## C14H10Br2HgN4S2 (space group #15)
r2SCAN+rVV10 results
hole mass (along c): 1.4 m_e
hole mass (normal to the bc plane): 16 m_e
hole mass (along b): 20 m_e

## NaNi(CO3)(SO4) (space group P21)
r2SCAN+U results
hole mass (along b): 1.2 m_e
hole mass (along a): 17 m_e

## SrZn(CO3)2 (space group #148)
r²SCAN results
hole mass (in the ab plane): 2.8 m_e
hole mass (along c): 6.7 m_e

## Y2UPuO8 (space group #47)
r²SCAN results
hole mass (along a): 3.6 m_e
hole mass (along c): 10 m_e
hole mass (along b): 31 m_e

## Ra2AuInO4 (space group #123)
r²SCAN results
hole mass (in the ab plane): 2.1 m_e
hole mass (along c): 15 m_e

## germanium selenide (GeSe) (space group #87)
r2SCAN+rVV10 results
hole mass (in the ab plane): 2.0 m_e
hole mass (along c): 0.089 m_e

## La3MnWO6S3 (space group P63/m)
r²SCAN results
hole mass (in the ab plane): 24 m_e
hole mass (along c): 8.3 m_e

## K2F3 (space group #74)
r²SCAN results
hole mass (along a): 2.2 m_e
hole mass (along b): 5.6 m_e

## Na2Mg(PO4)F (space group Pbcn)
r²SCAN results
hole mass (along c): 18 m_e
hole mass (along a): 24 m_e
hole mass (along b): 24 m_e

## Cs3Ho2YS6 (space group #12)
r2SCAN+rVV10 results
hole mass (along b): 0.71 m_e
hole mass (along a): 0.71 m_e
hole mass (normal to the ab plane): 4.8 m_e

## Tl4SiSe4 (space group C2/c)
r2SCAN+rVV10 results
hole mass (at 4° from c): 0.94 m_e
hole mass (along b): 1.1 m_e
hole mass (at 4° from the normal to the bc plane): 1.6 m_e

## Rb3Mn2SnCl9 (space group #164)
r2SCAN+U+rVV10 results
hole mass (in the ab plane): 0.96 m_e
hole mass (along c): 7.0 m_e

## Zn3(HPO4)(SeO3)2·H2O (space group #2)
r²SCAN results
hole mass (at 8° from [1−1−1]): 1.4 m_e
hole mass (at 22° from [11−1]): 2.9 m_e
hole mass (at 13° from [1−11]): 15 m_e

## UHSe2 (space group #160)
r2SCAN+rVV10 results
hole mass (in the ab plane): 4.1 m_e

## Cs2Se3 (space group #36)
r2SCAN+rVV10 results
hole mass (along c): 2.1 m_e
hole mass (along a): 3.3 m_e
hole mass (along b): 12 m_e

## Li2CuNiO4 (space group #15)
r2SCAN+U results
hole mass (at 18° from a): 1.2 m_e
hole mass (at 18° from the normal to the ab plane): 1.7 m_e
hole mass (along b): 2.8 m_e

## Ca2Al2Sn2O9 (space group Pbcn)
r²SCAN results
hole mass (along a): 3.8 m_e
hole mass (along b): 6.0 m_e
hole mass (along c): 13 m_e

## Li3Ca2RuO6 (space group #12)
r²SCAN results
hole mass (along b): 5.5 m_e
hole mass (at 2° from the normal to the ab plane): 6.5 m_e
hole mass (at 2° from a): 9.8 m_e

## CuSb6O8(SO4)2 (space group #2)
r2SCAN+rVV10 results
hole mass (at 4° from the normal to the bc plane): 2.5 m_e
hole mass (at 25° from the normal to the ab plane): 10 m_e
hole mass (at 25° from b): 16 m_e

## BiCu3Se3 (space group #148)
r²SCAN results
hole mass (in the ab plane): 0.72 m_e
hole mass (along c): 2.2 m_e

## C4H2Cl2O3 (space group #2)
r2SCAN+rVV10 results
hole mass (at 3° from a): 2.2 m_e
hole mass (at 7° from b): 9.2 m_e
hole mass (at 7° from the normal to the ab plane): 19 m_e

## Sr2Ga2O5 (space group Pbca)
r²SCAN results
hole mass (along a): 2.5 m_e
hole mass (along c): 14 m_e
hole mass (along b): 27 m_e

## Tl3DyY2Se6 (space group #12)
r2SCAN+rVV10 results
hole mass (normal to the ab plane): 0.16 m_e
hole mass (along b): 0.44 m_e
hole mass (along a): 0.44 m_e

## Na2UO4 (space group Pccn)
r²SCAN results
hole mass (along b): 4.0 m_e
hole mass (along a): 4.1 m_e
hole mass (along c): 6.7 m_e

## CsBaPaS4 (space group #107)
r2SCAN+rVV10 results
hole mass (in the ab plane): 1.2 m_e
hole mass (along c): 0.75 m_e

## Ag2HgSnSeS3 (space group Cm)
r2SCAN+rVV10 results
hole mass (along b): 0.30 m_e
hole mass (at 5° from the normal to the ab plane): 0.98 m_e
hole mass (at 5° from a): 3.6 m_e

## CsNaPdH2 (space group #107)
r²SCAN results
hole mass (in the ab plane): 0.47 m_e

## ordered Rb0.4Li0.6Br (space group #12)
r2SCAN+rVV10 results
hole mass (at 5° from c): 0.83 m_e
hole mass (at 5° from the normal to the bc plane): 5.0 m_e
hole mass (along b): 5.9 m_e

## potassium hydrogen oxalate (KHC2O4) (space group #14)
r2SCAN+rVV10 results
hole mass (at 22° from [101]): 1.1 m_e
hole mass (along b): 9.3 m_e
hole mass (at 6° from [10−1]): 34 m_e

## NaYZrS4 (space group #10)
r²SCAN results
hole mass (along b): 0.45 m_e
hole mass (along a): 0.63 m_e
hole mass (normal to the ab plane): 8.3 m_e

## CaLaCuTe2Se (space group #63)
r2SCAN+rVV10 results
hole mass (along c): 0.53 m_e
hole mass (along a): 0.94 m_e
hole mass (along b): 1.3 m_e

## Rb3YPu2Se6 (space group #12)
r2SCAN+rVV10 results
hole mass (along b): 40 m_e